{"compound": "reaction Ni(tmeda)Cl2* → NiCl2* + tmeda* on Ni/Si-terminated NiSi(111) precovered with 2.6 H per nm²", "system": "1.54 nm² cell, tmeda: tetramethylethylenediamine", "method": "RPBE//rev-vdW-DF2", "remark": "the path may rise further; any barrier to entering the layer is left out; only an estimate, as no saddle converged; may be bound too weakly, as this method favours another spin", "transition-state energy referenced to the vapour-phase reactant [eV]": 0.14}
{"compound": "B interstitial at the tetragonal-MoSi2(110)/Ti(0001) CSL interface", "system": "interfacial solute density of one atom per 0.71 nm², 4:9 surface cells in coincidence at 0.1°, titanium layer strained by 2.8% and 2.5%", "method": "r²SCAN", "remark": "not checked against measurements; an idealized interface, with no sites tried inside the Ti; a lower, rearranged form isn't counted; the conductor would break within itself first", "interstitial-solute segregation energy to the MoSi2 fracture surface from bulk MoSi2 (negative for favorable segregation) [eV]": -1.46}